First-principles data

Within N12-SX, Na3ClI2 (Imm2) is found to have a theoretical band gap of 4.54 eV.
Within DFT (PBEsol), Ta4Cu5 (I4/mmm) is found to have a volume of 14.4 Å³/atom.